formula; case; functional; remark; result
O diffusion along the coincidence interface of W(110) with N-terminated TiN(111); matched at 14:13 surface cells, rotated by 0.8°, TiN strained by 0.8% and -2.2%; GGA-PBEsol; "the same calculation in r2SCAN missed its lab check; an idealized interface"; segregation energy from its most stable site in bulk W (negative if bound) -2.32 eV
O-doped Σ17(530)[001] symmetric tilt grain boundary in bcc W; GB solute coverage = 1.14 atoms nm⁻²; r²SCAN; this method missed its lab check; segregation energy from its most stable site in bulk W (negative if bound) (most stable site) -2.97 eV